First-principles data

Task: estimate the DFT-r2SCAN result for LiGeBO4 (I-4).
Answer: electric field gradient (EFG) Vzz at oxygen nuclei 10.7 ×10²¹ V/m², EFG asymmetry parameter η at the O site 0.63, magnitude of e²qQ/h at the O site 6.62 MHz and highest-frequency O NQR line 1.86 MHz

Task: estimate the DFT-r2SCAN result for Ca2Mg3Pd4 (Cmce).
Answer: electric field gradient (EFG) Vzz at calcium nuclei 1.30 ×10²¹ V/m², EFG asymmetry parameter η at the Ca site 0.34, magnitude of e²qQ/h at the Ca site 1.28 MHz and highest-frequency Ca NQR line 0.272 MHz

Task: estimate the DFT-r2SCAN result for K2UO2F4 (C2/m).
Answer: electric field gradient (EFG) Vzz at oxygen nuclei 1.08 ×10²¹ V/m², EFG asymmetry parameter η at the O site 0.31, magnitude of e²qQ/h at the O site 0.671 MHz, highest-frequency O NQR line 0.198 MHz, electric field gradient (EFG) Vzz at fluorine nuclei -3.29 ×10²¹ V/m² and EFG asymmetry parameter η at the F site 0.97

Q: What does DFT-r2SCAN give for monoclinic O6Sr2WZn (P2_1/c)?
A: The electric field gradient (EFG) Vzz at strontium nuclei is -3.33 ×10²¹ V/m², the EFG asymmetry parameter η at the Sr site is 0.56, the magnitude of e²qQ/h at the Sr site is 24.5 MHz, the highest-frequency Sr NQR line is 3.98 MHz, the electric field gradient (EFG) Vzz at zinc nuclei is 0.34 ×10²¹ V/m² and the EFG asymmetry parameter η at the Zn site is 0.18.

Q: What does DFT-r2SCAN give for orthorhombic Al3Fe3V2 (Immm)?
A: The electric field gradient (EFG) Vzz at vanadium nuclei is 2.93 ×10²¹ V/m², the EFG asymmetry parameter η at the V site is 0.67, the magnitude of e²qQ/h at the V site is 3.68 MHz and the highest-frequency V NQR line is 0.752 MHz.

Task: estimate the r2SCAN+U result for triclinic FeO6Sr2W (P-1).
Answer: electric field gradient (EFG) Vzz at tungsten nuclei -1.98 ×10²¹ V/m² and EFG asymmetry parameter η at the W site 0.49

Task: estimate the DFT-r2SCAN result for tetragonal Mg30NbO32Zn (P4/mmm).
Answer: electric field gradient (EFG) Vzz at zinc nuclei -4.02 ×10²¹ V/m², EFG asymmetry parameter η at the Zn site 0.00, magnitude of e²qQ/h at the Zn site 11.8 MHz, highest-frequency Zn NQR line 3.55 MHz, electric field gradient (EFG) Vzz at niobium nuclei 0.63 ×10²¹ V/m² and EFG asymmetry parameter η at the Nb site 0.00

Task: estimate the r2SCAN+U result for szmikite (MnSO4·H2O).
Answer: electric field gradient (EFG) Vzz at manganese nuclei 3.19 ×10²¹ V/m², EFG asymmetry parameter η at the Mn site 0.15, magnitude of e²qQ/h at the Mn site 25.5 MHz, highest-frequency Mn NQR line 7.60 MHz, electric field gradient (EFG) Vzz at hydrogen nuclei 3.22 ×10²¹ V/m² and EFG asymmetry parameter η at the H site 0.08

Q: What does DFT-r2SCAN give for CrRh6Ir2 (C2/m)?
A: The electric field gradient (EFG) Vzz at chromium nuclei is 1.74 ×10²¹ V/m², the EFG asymmetry parameter η at the Cr site is 0.46, the magnitude of e²qQ/h at the Cr site is 6.30 MHz and the highest-frequency Cr NQR line is 3.26 MHz.

Q: What does DFT-r2SCAN give for Rb3Na2RhF9 (P-3m1)?
A: The electric field gradient (EFG) Vzz at sodium nuclei is 0.27 ×10²¹ V/m², the EFG asymmetry parameter η at the Na site is 0.01, the magnitude of e²qQ/h at the Na site is 0.669 MHz, the highest-frequency Na NQR line is 0.334 MHz, the electric field gradient (EFG) Vzz at rhodium nuclei is -26.3 ×10²¹ V/m² and the EFG asymmetry parameter η at the Rh site is 0.04.

Task: estimate the r2SCAN+rVV10 result for monoclinic AcCl6CsK2 (P2_1/c).
Answer: electric field gradient (EFG) Vzz at cesium nuclei -8.88 ×10²¹ V/m², EFG asymmetry parameter η at the Cs site 0.04, magnitude of e²qQ/h at the Cs site 0.736 MHz, highest-frequency Cs NQR line 0.158 MHz, electric field gradient (EFG) Vzz at potassium nuclei -1.26 ×10²¹ V/m² and EFG asymmetry parameter η at the K site 0.99

Task: estimate the DFT-r2SCAN result for AlTi4N3 (P63/mmc).
Answer: electric field gradient (EFG) Vzz at aluminum nuclei -4.03 ×10²¹ V/m², EFG asymmetry parameter η at the Al site 0.00, magnitude of e²qQ/h at the Al site 14.3 MHz and highest-frequency Al NQR line 4.29 MHz